gallium antimonide (GaSb) in No. 216, substitutional P on the Sb site at the Ga-core 90° Shockley partial, Burgers vector 1/6⟨112⟩, line along ⟨110⟩, glide plane (111), core structure: glide set, with the double-period reconstruction, one defect per 17.3 Å of line by DFT-r2SCAN → distance from P to its nearest atom (at the core, charge 0) 2.38 Å, Löwdin charge of P (at the core, charge 0) -0.05 e, distance of its best site from the core's centre (charge 0) 4.6 Å, excess Voronoi volume of its best site in the clean core (charge 0) -3.3 %